DFT results

argutite (germania), Cu on the Ge site (Cu_Ge), charge 0, spin 3/2, about Cs symmetry, nucleus: Cu with 6 O at 1.90 to 1.98 Å, part of the defect and with the most spin; r2SCAN on HSE06 geometries; integrated spin magnetization in the atom's Voronoi volume: 1.071 electrons